First-principles data

With SevenNet-0+D3(BJ) (machine-learned potential), we obtain for the Rb3PtO2(100) surface [P4_2/mnm] (6.5 Å slab) a surface energy of 0.43 J/m2.
Calculations on the SnGeO4(010) surface [Cmmm] (9.8 Å slab) with PBEsol yield a surface energy of 1.20 J/m2.
With r2SCAN, we obtain for the MoWN2(11-20) surface [P-6m2] (8.5 Å slab) a surface energy of 1.94 J/m2.
Calculations on the Na2ClBr(11-20) surface [R-3m] (11.9 Å slab) with PET-OMat-S+D3(BJ) (machine-learned potential) yield a surface energy of 0.45 J/m2.
Calculations on the Ti3Ta2NbC6(100) surface [C2/m] (14.0 Å slab) with r2SCAN (remark: doubtful: it includes the strain energy of another functional's geometry) yield a surface energy of 3.71 J/m2.
With PET-OMat-S (machine-learned potential), we obtain for the (11-20) surface of NiCoO2 [R-3m] (4.2 Å film) a surface energy of 0.94 J/m2.
With PET-OMat-S (machine-learned potential), we obtain for the AgAl3(010) surface [R-3m] (8.7 Å slab) a surface energy of 0.86 J/m2.
With PET-OMat-S+D3(BJ) (machine-learned potential), we obtain for the Cd2ZnS3(100) surface [C2] (12.0 Å slab) a surface energy of 0.59 J/m2.